Simulation summary

We ran HSE on GdCmO3 in P3m1 and found that its calculated Eg (direct) is 4.91 eV.
We ran r2SCAN+U on NiPd2F6 (nickel palladium fluoride) in P-31m and found that its net spin moment is 0.22 μB per atom.
We ran HSE on AcSn2Br7 in P21/m and found that its calculated energy band gap is 2.94 eV.
We ran r²SCAN on intermetallic MnCuAl2 in P4/mmm and found that its volume is 13.3 Å³/atom.
When Na2CuP (sodium copper phosphide) in Cmcm is calculated with r2SCAN+rVV10, the net spin moment is 0.00 μB per atom.
When Li2EuO2 (lithium europium oxide) in P-3m1 is calculated with GGA-PBE, the net spin moment is 1.40 μB per atom.
When CaBePCl in P-3m1 is calculated with r²SCAN, the volume is 20.4 Å³/atom.
When Bi2MgI2 (bismuth magnesium iodide) in R-3m is calculated with r2SCAN+rVV10, the volume is 37.1 Å³/atom.
When Rb2O2 in P63/mmc (no spin) is calculated with r²SCAN, the D_calc is 4.08 g/cm3 and the atomization energy per atom is 2.85 eV/atom. As measured, Rb2O2 (Immm) has a density of 3.65 g/cm³ (273 K).
We ran GW (G₀W₀@r2SCAN) on BPO4 in P2/c and found that its calculated energy band gap is 11.02 eV.
When CaBeF4 (calcium beryllium fluoride) in Fmm2 is calculated with GGA-PBE, the volume is 12.4 Å³/atom.
When Rb2PoI6 in I4/m is calculated with HSE, the calculated energy band gap is 2.44 eV.